First-principles data

formula; symmetry; system; theory; remark; result
Bi2O3 (110) surface; #114; O termination above Bi, from the bulk band edges; HSE06 hybrid DFT; -; CBM depth below vacuum 3.27 eV
stannite CdCu2GeSe4; #121; N_Se defect, at the chemical potential limit most favorable to the defect; r²SCAN with HSE06 band edges; -; formation energy ΔEf with the Fermi level at the center of the bandgap 2.77 eV
KOH; P21/c; (11-2) surface, ending in H over O, from the bulk band edges; HSE06 hybrid DFT; -; valence band maximum below the vacuum level 5.20 eV
Y7LaO12 (111) surface; #24; 2 O termination above 4 O, 2 O and 4 O and, on the other side, 3 O termination above 3 O and 3 O; r2SCAN meta-GGA; -; "average surface energy of the two slab faces 1.00 J m-2; height of occupied surface states above the valence-band maximum (VBM) 0.49 eV; empty surface state depth below EC 0.45 eV; mean surface stress (fxx + fyy)/2 (tension positive) 0.8 N/m"
NiBi3; Pnma; dilute Au solute; r²SCAN+rVV10; it replaces Bi; "dissolution energy at saturation 0.23 eV; misfit volume ΔV -5.4 Å³ per solute atom"
Pd2BaS4; #11; small hole polaron; r2SCAN meta-GGA; no self-trapped carrier was found; polaron binding energy 0.00 eV
AlGaN2; #156; N_i defect; r²SCAN with HSE06 band edges; -; "zero-phonon line (ZPL) for electron capture at q = 0 1.59 eV; lattice relaxation energy for electron capture by the 0 charge state 0.82 eV; mean phonon energy Eph for capture of an electron by the 0 charge state 93 meV; Huang–Rhys factor S (lower bound, electron capture, q = 0) 8.8; classical NMP barrier (e⁻ capture, initial charge state 0) 0.18 eV; Eem (radiative e⁻ capture, initial charge 0) 0.77 eV"
HfZrO4; Pc; Mg on Hf's site next to Sc on Hf's site, an ordered alloy; PBE0; the host may rearrange around Mg_Hf(0); binding energy (energy released on pairing) for (Mg_Hf–Sc_Hf)⁻ formed from Mg_Hf⁰ + Sc_Hf⁻ 0.98 eV